Simulation summary

1. NiF$_3$(OH)(H$_2$O)$_2$²⁻ (aq), distorted octahedral, triplet: B3LYP-D4/C-PCM with no outer waters (remark: a species may have a lower form) minimum bond length r$_{min}$(Ni–F) 1.971 Å, greatest distance from Ni to a bonded F atom 2.034 Å, Ni–OH bond length 2.038 Å, shortest Ni–O(water) distance 2.323 Å, largest Ni–O$_w$ bond distance 2.372 Å